DFT results

Q: What does SevenNet-l3i5 (machine-learned potential) give for a neutral P vacancy defect (site 2 of 5) in In4AlP5 (Cm, #8) (30-atom cell, from the pure elements)?
A: The formation energy is 2.01 eV.

Task: estimate the MACE-MPA-0+D3(BJ) (machine-learned potential) result for a neutral O vacancy defect in sinoite (disilicon dinitride oxide) (30-atom cell, from the pure elements).
Answer: formation energy 6.14 eV

Q: What does LDA give for a neutral W vacancy defect in WMoS2Se2 (P3m1, #156) (24-atom cell, from the pure elements) (remark: doubtful: it includes the strain energy of another functional's geometry)?
A: The formation energy is 5.08 eV.

Q: What does AM05 give for a neutral Sn vacancy defect in Ba3ZrSn2O9 (P-3m1, #164) (45-atom cell, from the pure elements) (remark: doubtful: it includes the strain energy of another functional's geometry)?
A: The formation energy is 10.80 eV.

Task: estimate the PBEsol result for a neutral B interstitial defect in LaHg2 (P6/mmm, #191) (36-atom cell, Hg-rich).
Answer: formation energy 2.21 eV

Q: What does vdW-DF-C09 give for a neutral Mg vacancy in MgZnO2 (Pmc21) (32-atom cell, from the pure elements) (remark: doubtful: it includes the strain energy of another functional's geometry)?
A: The formation energy is 8.77 eV.

Task: estimate the PBEsol result for the neutral C self-interstitial in Ge3C (P63mc, #186) (32-atom cell, Ge-rich).
Answer: formation energy 0.38 eV

Task: estimate the PBEsol result for a neutral In vacancy (site 1 of 2) in In2GaSb3 (P3m1) (24-atom cell, from the pure elements).
Answer: formation energy 2.11 eV

Q: What does PBE give for a neutral Sn-on-Ge antisite in GeSiCSn (P3m1) (36-atom cell, from the pure elements)?
A: The formation energy is 0.96 eV.

Q: What does r²SCAN+SOC give for a neutral N vacancy defect (site 1 of 3) in HfTi4N5 (R-3m, #166) (40-atom cell, from the pure elements) (remark: doubtful: it includes the strain energy of another functional's geometry)?
A: The formation energy is 3.22 eV.

Q: What does PET-MAD-S 1.6 (machine-learned potential) give for neutral antisite Ta on the Ti sublattice in Ti2TaRu3 (P4/mmm, #123) (24-atom cell, from the pure elements)?
A: The formation energy is 0.99 eV.

Task: estimate the PBEsol result for a neutral O interstitial defect in Zr3Si3N8 (R3, #146) (28-atom cell, from the pure elements).
Answer: formation energy -1.72 eV